First-principles data

Within PET-OMAD-S (machine-learned potential), tungsten at the molybdenum position in NbMoS2Se2 (space group P3m1, no. 156) (1 of 4 replaced) (remark: doubtful: it includes the strain energy of another functional's geometry) is found to have a substitution energy E_sub of 0.3 eV.
Tin at the aluminum position (next to 6 Al and 8 Ru) in Ru2Al3 (space group I4/mmm, no. 139) (1 of 15 replaced) was studied in GGA-PBE, where its substitution energy E_sub equals 1.2 eV.
N substituting for Ge in Si4Ge3C (space group P-43m) (1 in 12) was studied in LDA (remark: doubtful: it includes the strain energy of another functional's geometry), where its substitution energy E_sub equals -0.4 eV.
Nb substituting for Hf in HfTiTe4 (space group P-3m1) (1 in 4) was studied in GGA-PBE (remark: doubtful: it includes the strain energy of another functional's geometry), where its substitution energy E_sub equals 1.5 eV.
Aluminum at the silicon position in CaF2-type CoSi2 (1 of 16 replaced) was studied in GGA-PBEsol, where its substitution energy E_sub equals 0.4 eV.
Within r²SCAN, S substituting for N (site 3 of 4) in Ge3N4 (space group P31c) (1 in 16) is found to have a substitution energy E_sub of 2.7 eV.
Iodine at the selenium position in ordered Ta0.75Nb0.25S1.75Se0.25 (space group P3m1, no. 156) (1 of 4 replaced) was studied in PET-OMat-S (machine-learned potential) (remark: doubtful: it includes the strain energy of another functional's geometry), where its substitution energy E_sub equals 0.2 eV.
Si substituting for Al (site 1 of 2) in C14 ZrAl2 (space group P63/mmc) (1 in 24) was studied in LDA (remark: doubtful: it includes the strain energy of another functional's geometry), where its substitution energy E_sub equals 0.1 eV.
Gold at the palladium position (11-fold site) in Pd6GeSi2 (space group P31m, no. 157) (1 of 18 replaced) was studied in GGA-PBEsol, where its substitution energy E_sub equals 0.8 eV.
Within GGA-PBEsol, boron at the silicon position (site 2 of 2) in coesite (SiO2) (1 of 8 replaced) (remark: doubtful) is found to have a substitution energy E_sub of 4.2 eV.
Sb substituting for Te in zinc-blende CdTe (space group F-43m) (1 in 16) was studied in MACE-MPA-0 (machine-learned potential), where its substitution energy E_sub equals 1.0 eV.
Cadmium at the aluminum position (site 2 of 3) in ordered Nb0.5Ta0.5Al3 (space group Cmmm, no. 65) (1 of 24 replaced) was studied in WC (remark: doubtful: it includes the strain energy of another functional's geometry), where its substitution energy E_sub equals 1.0 eV.
Zinc at the lithium position in LiAlPI (space group R3m, no. 160) (1 of 7 replaced) was studied in PET-MAD-S 1.6 (machine-learned potential), where its substitution energy E_sub equals -0.6 eV.
Within PET-OMat-S (machine-learned potential), Ga substituting for Pt in orthorhombic PtSi (space group Pnma) (1 in 16) is found to have a substitution energy E_sub of 2.5 eV.
Aluminum at the tin position (site 5 of 6) in Sn6Ge3Si5 (space group P1, no. 1) (1 of 12 replaced) was studied in LDA (remark: doubtful: it includes the strain energy of another functional's geometry), where its substitution energy E_sub equals 0.1 eV.
Within optB88-vdW, aluminum at the silicon position (site 4 of 4) in ordered Sn0.2Si0.8C (space group R3m, no. 160) (1 of 16 replaced) (remark: doubtful: it includes the strain energy of another functional's geometry) is found to have a substitution energy E_sub of 0.5 eV.
Within PBE+D3(BJ), Sn substituting for Al in AlBNP (space group P3m1) (1 in 9) is found to have a substitution energy E_sub of 2.5 eV.
As substituting for Se (site 2 of 3) in Mo2SSe3 (space group P3m1) (1 in 12) was studied in GGA-PBE (remark: doubtful: it includes the strain energy of another functional's geometry), where its substitution energy E_sub equals 1.4 eV.
Within PET-OMat-S (machine-learned potential), tin at the indium position (next to 1 As and 3 P) in In2AlPAs2 (space group P3m1, no. 156) (1 of 8 replaced) is found to have a substitution energy E_sub of 0.6 eV.
Lithium at the sodium position (9-fold site) in Na6S5O (space group P3, no. 143) (1 of 18 replaced) was studied in GGA-PBE (remark: doubtful: it includes the strain energy of another functional's geometry), where its substitution energy E_sub equals -0.1 eV.
Within PBE+D3(BJ), selenium at the nitrogen position (site 3 of 4) in Si2GeN4 (space group P2_1/m, no. 11) (1 of 16 replaced) (remark: doubtful: it includes the strain energy of another functional's geometry) is found to have a substitution energy E_sub of 4.4 eV.
Gallium at the germanium position (site 2 of 2) in ordered Ge1.5Si1.5N4 (space group C2, no. 5) (1 of 6 replaced) was studied in MACE-MPA-0 (machine-learned potential), where its substitution energy E_sub equals 0.1 eV.
Within r2SCAN+rVV10, gallium at the zinc position (site 1 of 3) in Mg3Zn3S5Se (space group P3m1, no. 156) (1 of 12 replaced) (remark: doubtful: it includes the strain energy of another functional's geometry) is found to have a substitution energy E_sub of 1.7 eV.
Hydrogen at the nitrogen position in TiN (1 of 16 replaced) was studied in PET-MAD-S 1.6 (machine-learned potential), where its substitution energy E_sub equals 2.6 eV.
Cl substituting for Se (site 1 of 3) in SnPt2Se6 (space group P-3m1) (1 in 24) was studied in r2SCAN+D3(BJ), where its substitution energy E_sub equals 0.5 eV.
Titanium at the vanadium position in K2MnV2O7 (space group P-42_1m, no. 113) (1 of 4 replaced) was studied in LDA (remark: doubtful: it includes the strain energy of another functional's geometry), where its substitution energy E_sub equals -0.9 eV.
A substitutional phosphorus impurity in trigonal Te (space group P3_221, no. 154) (1 of 27 replaced) was studied in LDA (remark: doubtful: it includes the strain energy of another functional's geometry), where its substitution energy E_sub equals 0.7 eV.
Within LDA, phosphorus at the sulfur position (next to 3 Bi) in BiSb3S2Te4 (space group Cm, no. 8) (1 of 6 replaced) (remark: doubtful: it includes the strain energy of another functional's geometry) is found to have a substitution energy E_sub of 1.5 eV.
Within GGA-PBE, yttrium at the scandium position in LiSc2Ga2 (space group P4/mbm, no. 127) (1 of 12 replaced) is found to have a substitution energy E_sub of 0.0 eV.
Within r²SCAN, Bi substituting for Pt (next to 6 Se) in PtSSe (space group P3m1) (1 in 8) (remark: doubtful: it includes the strain energy of another functional's geometry) is found to have a substitution energy E_sub of 1.7 eV.
Within GGA-PBE, lead at the titanium position (site 2 of 2) in ordered Hf0.5Ti0.5N (space group P2/m, no. 10) (1 of 6 replaced) (remark: doubtful) is found to have a substitution energy E_sub of 7.4 eV.
Tungsten at the tantalum position in AlTaO4 (space group Cmmm, no. 65) (1 of 4 replaced) was studied in GGA-PBEsol, where its substitution energy E_sub equals 2.8 eV.